Rb2CaHgF6 [Fm-3m]; GGA-PBEsol; mean atomic volume: 18.1 Å³/atom
MoZrN2 [P-6m2, #187]; MACE-MPA-0 (machine-learned potential) (remark: doubtful: it relaxed to a cell whose proportions differ from the given one's by over 8%); elastic modulus C44: 116.2 GPa; VRH Poisson's ratio: 0.324; longitudinal sound speed in the polycrystalline material: 6.526 km/s; aggregate shear-wave velocity VS: 3.332 km/s; elastic Debye temperature θD: 497.1 K